Computed values

Calculations on BaO (P42/mnm) with PBEsol yield a formation energy per atom of -2.57 eV atom⁻¹. As measured, BaO (NaCl type, Fm-3m) has a formation enthalpy of -553.5 kJ/mol (298 K).

Calculations on Ag4Cd2SnGeS8 (Pm) with HSE06 yield a formation energy per atom of -0.44 eV atom⁻¹.

With LDA, we obtain for rhombohedral lead zirconium oxide (#161) a formation energy per atom of -2.82 eV atom⁻¹.

With r2SCAN, we obtain for tetragonal scandium titanium tantalum oxide ScTiTaO6 (#102) a formation energy per atom of -3.44 eV atom⁻¹.

With PBEsol, we obtain for triclinic ordered Cs1.5Rb0.5Li2SiO4 (#1) a formation energy per atom of -2.27 eV atom⁻¹.

With MS1, we obtain for minium (lead tetroxide) (remark: doubtful: it includes the strain energy of another functional's geometry) a formation energy per atom of -1.01 eV atom⁻¹. Experiment gives it a formation enthalpy of -176 kcal/mol (298 K).

Calculations on tetragonal ordered ScPt5Sb0.5As0.5 (#139) with vdW-DF3-opt1 yield a formation energy per atom of -0.74 eV atom⁻¹.

With r2SCAN, we obtain for rhombohedral potassium strontium bromide KSrBr3 (#148) a formation energy per atom of -2.35 eV atom⁻¹.

With r2SCAN, we obtain for tetragonal Ir-Pt-Al compound Ir4PtAl5 (#123) a formation energy per atom of -1.02 eV atom⁻¹.

With r2SCAN+rVV10, we obtain for tetragonal Ti-Ni-Al compound TiNi3Al4 (#139) (remark: doubtful: it includes the strain energy of another functional's geometry) a formation energy per atom of -0.53 eV atom⁻¹.

With HSE06, we obtain for cubic Ca6 F1 N1 Si1 Sn1 (#216) a formation energy per atom of -1.22 eV atom⁻¹.

With HSE06, we obtain for rhombohedral titanium chromium carbide TiCrC (#160) (remark: doubtful: it includes the strain energy of another functional's geometry) a formation energy per atom of -0.02 eV atom⁻¹.

Calculations on tetragonal Ni-Al compound NiAl5 (#123) with LDA (remark: doubtful: it includes the strain energy of another functional's geometry) yield a formation energy per atom of -0.22 eV atom⁻¹.

Calculations on orthorhombic lanthanum(III) oxide (#62) with MACE-MPA-0 (machine-learned potential) yield a formation energy per atom of -3.52 eV atom⁻¹. In experiments on La2O3 (A-type hexagonal, P-3m1), the formation enthalpy is -3.72 eV/atom (298 K).

Calculations on hexagonal ordered Sr0.5Ca0.5Pt4B (#191) with r2SCAN yield a formation energy per atom of -0.73 eV atom⁻¹.

Calculations on orthorhombic strontium magnesium antimonide Sr2MgSb2 (#36) with r2SCAN yield a formation energy per atom of -1.13 eV atom⁻¹.